Crystal	Symmetry	Case	Method	Result
Zn2Si	Fm-3m	+1% biaxial strain in the (001) plane	DFT-r2SCAN	density 5.259 g/cm³; average nearest-neighbor distance 2.535 angstrom; shortest Zn–neighbor distance in the first coordination shell 2.535 angstrom; maximum distance from Zn to its first-shell neighbors 2.535 angstrom; (001) out-of-plane strain -1.224 %
MgCdRh2N2	P4/mmm	-	DFT-PBEsol	density 7.683 g/cm³; average nearest-neighbor distance 2.029 angstrom; cell length a 4.597 angstrom; length of lattice vector c 3.789 angstrom; mean distance between the cadmium site and the 4 closest atoms 2.299 angstrom
mercury lead tin telluride HgPb2Sn3Te6	C2/m	-	DFT-r2SCAN	density 7.395 g/cm³; average nearest-neighbor distance 3.143 angstrom; cell length a 19.86 angstrom; unit cell dimension b 4.515 angstrom; length of lattice vector c 8.928 angstrom; β (conventional cell) 103.0 deg
BaSrLaTaO6	Cm	-	DFT-r2SCAN	density 6.785 g/cm³; average nearest-neighbor distance 2.157 angstrom; cell length a 10.36 angstrom; unit cell dimension b 6.041 angstrom; length of lattice vector c 6.095 angstrom; β (conventional cell) 124.7 deg